PBE run on Ga5As4Sb [R3m, No. 160], (11-20) surface plane, thickness t = 4.1 Å finished: mean nearest-neighbour (NN) spacing = 2.456 Å, geometric slab thickness excluding atomic radii = 3.041 Å, closest atom–atom distance = 2.429 Å
PBEsol run on Sn3Ge3H2, free-standing 2D crystal, Cl substituted for the outermost H atoms finished: mean nearest-neighbour (NN) spacing = 2.411 Å, separation of the outermost nuclei along the surface normal = 13.84 Å, nearest-neighbour separation between a substitutional atom and the host film = 2.188 Å
PBEsol run on wurtzite ZnS [P63mc], (11-20) surface, 7.6 Å film finished: mean nearest-neighbour (NN) spacing = 2.262 Å, geometric slab thickness excluding atomic radii = 5.959 Å, closest atom–atom distance = 2.237 Å
PBE run on SnGe [P63/mmc], (10-10) surface, 17.8 Å film finished: mean nearest-neighbour (NN) spacing = 2.878 Å, geometric slab thickness excluding atomic radii = 16.06 Å, closest atom–atom distance = 2.839 Å
PBE run on PtZnGa8, thin (010)-oriented layer, ca. 12 Å thick, in the ordered crystal's own setting, outermost Ga sites occupied by Ge finished: mean nearest-neighbour (NN) spacing = 2.619 Å, separation of the outermost nuclei along the surface normal = 9.216 Å, nearest-neighbour separation between a substitutional atom and the host film = 2.663 Å
PBEsol run on TaNbP4 [Cm], (010) surface, 4.9 Å film finished: mean nearest-neighbour (NN) spacing = 2.380 Å, geometric slab thickness excluding atomic radii = 3.288 Å, closest atom–atom distance = 2.163 Å
PBEsol run on Hf3CN2 [P6322], (10-10) surface, 14.2 Å film finished: mean nearest-neighbour (NN) spacing = 2.204 Å, geometric slab thickness excluding atomic radii = 12.46 Å, closest atom–atom distance = 2.061 Å
r²SCAN run on WMo5 [C2/m, No. 12], (100) surface plane, thickness t = 3.8 Å finished: mean nearest-neighbour (NN) spacing = 2.450 Å, geometric slab thickness excluding atomic radii = 2.237 Å, closest atom–atom distance = 2.333 Å
PBEsol run on HfSiS [P4/nmm, No. 129], (100) surface plane, thickness t = 8.8 Å finished: mean nearest-neighbour (NN) spacing = 2.543 Å, geometric slab thickness excluding atomic radii = 7.217 Å, closest atom–atom distance = 2.478 Å
PBE run on LiGaO2 [P4/mmm], (110) surface, 6.4 Å film finished: mean nearest-neighbour (NN) spacing = 1.931 Å, geometric slab thickness excluding atomic radii = 4.722 Å, closest atom–atom distance = 1.924 Å
PBE+D3(BJ) run on 1T-HfS2 [P-3m1], sheet, 1 layer finished: mean nearest-neighbour (NN) spacing = 2.547 Å, separation of the outermost nuclei along the surface normal = 2.917 Å, a-axis lattice constant = 3.616 Å
PBE run on anatase HfO2, (001) surface plane, thickness t = 7.9 Å finished: mean nearest-neighbour (NN) spacing = 2.079 Å, geometric slab thickness excluding atomic radii = 6.301 Å, closest atom–atom distance = 2.072 Å